Computed values

Bi₄As₂Se₃ in P3̄m1, no. 164 was studied in GW (G₀W₀@r2SCAN), where its calculated band gap equals 0.6 eV.
LaPrI₆ in Amm2, no. 38 was studied in HSE06 (remark: 4f levels left out), where its calculated band gap equals 2.6 eV.